Simulation summary

InGa2P2As in I-4m2, #119 by GFN1-xTB (tight binding) -> C44 42.26 GPa, VRH Poisson's ratio 0.299, Vickers hardness predicted by an empirical model 4.880 GPa, polycrystalline longitudinal sound velocity 4.963 km s⁻¹, transverse sound velocity vt of the polycrystalline aggregate 2.657 km s⁻¹, Debye temperature from elastic constants 307.8 K
EuPtSn2Si in I4mm, #107 by PET-OMat-S (machine-learned potential) -> C44 30.25 GPa, VRH Poisson's ratio 0.345, polycrystalline longitudinal sound velocity 3.578 km s⁻¹, transverse sound velocity vt of the polycrystalline aggregate 1.740 km s⁻¹, Debye temperature from elastic constants 203.8 K
Sc3ZnAl2 in P4/mmm, #123 by MACE-MPA-0 (machine-learned potential) -> C44 78.18 GPa, VRH Poisson's ratio 0.240, polycrystalline longitudinal sound velocity 6.109 km s⁻¹, transverse sound velocity vt of the polycrystalline aggregate 3.571 km s⁻¹, Debye temperature from elastic constants 440.1 K
tetragonal SiS2 by DFT (r2SCAN) -> C44 36.88 GPa, VRH Poisson's ratio 0.207, polycrystalline longitudinal sound velocity 5.114 km s⁻¹, transverse sound velocity vt of the polycrystalline aggregate 3.109 km s⁻¹, Debye temperature from elastic constants 363.4 K
Ir2ZnGe in Fm-3m, #225 by SOGGA -> C44 81.25 GPa, intraband plasma frequency ωp (isotropic average) 4.852 eV, ρ × λ (directional average) 16.14 10⁻¹⁶ Ω m², VRH Poisson's ratio 0.402, polycrystalline longitudinal sound velocity 4.529 km s⁻¹, transverse sound velocity vt of the polycrystalline aggregate 1.835 km s⁻¹
La6TeS12 in R-3, #148 by PET-OMat-S (machine-learned potential) -> C44 14.16 GPa, VRH Poisson's ratio 0.372, polycrystalline longitudinal sound velocity 4.149 km s⁻¹, transverse sound velocity vt of the polycrystalline aggregate 1.872 km s⁻¹, Debye temperature from elastic constants 208.5 K
MgCdHg3Te5 in R3m, #160 by DFT (PBEsol) -> C44 11.33 GPa, VRH Poisson's ratio 0.352, polycrystalline longitudinal sound velocity 2.947 km s⁻¹, transverse sound velocity vt of the polycrystalline aggregate 1.408 km s⁻¹, Debye temperature from elastic constants 145.2 K
BaPbTe2 in R3m by PET-MAD-S 1.6 (machine-learned potential) -> C44 24.08 GPa, VRH Poisson's ratio 0.273, polycrystalline longitudinal sound velocity 3.001 km s⁻¹, transverse sound velocity vt of the polycrystalline aggregate 1.677 km s⁻¹, Debye temperature from elastic constants 163.8 K